DFT results

Within r2SCAN, orthorhombic Ba₃SrPt₄Ni₄ (Pmm2, #25) is found to have an average nearest-neighbor distance around Ba (CN = 16) of 3.251 Å.

BaSr3Ca4Sn4 (Pm) was studied in HSE06, where its average nearest-neighbor distance around Ba (CN = 16) equals 4.043 Å and its average nearest-neighbor distance around Sr (CN = 16) equals 4.020 Å.

orthorhombic BaCaAu₄Si₄ (Cmmm, #65) was studied in r2SCAN, where its average nearest-neighbor distance around Ba (CN = 16) equals 3.387 Å.